r2SCAN+rVV10 predicts that the cubic ThRh3 (110)/cubic BaO (100) interface, coincidence cell 2 has a minimum interfacial distance of 2.08 Å and an interface dipole (ID) of 2.57 eV.
HSE06 with spin–orbit coupling gives the In0.5625Al0.125Ga0.3125As/In0.5Al0.5As0.9375P0.0625 interface on InP(001) a CBO (In0.5Al0.5As0.9375P0.0625 relative to In0.5625Al0.125Ga0.3125As) of 0.476 eV, a VBO (In0.5625Al0.125Ga0.3125As relative to In0.5Al0.5As0.9375P0.0625) of 0.224 eV, a computed energy gap of In0.5625Al0.125Ga0.3125As of 0.771 eV and a computed energy gap of In0.5Al0.5As0.9375P0.0625 of 1.47 eV.